First-principles data

r2SCAN gives Mg substitution for Al at the (101)[010] symmetric tilt GB in CuAl₂ (θ phase) (Al-site substitution, d = 3.5 Å from the GB plane, GB area per solute 0.92 nm²) (remark: not checked against measurements; a lower structure of the clean boundary exists) a ΔE_seg from a substitutional site in bulk CuAl₂ (negative = attractive) of 0.07 eV.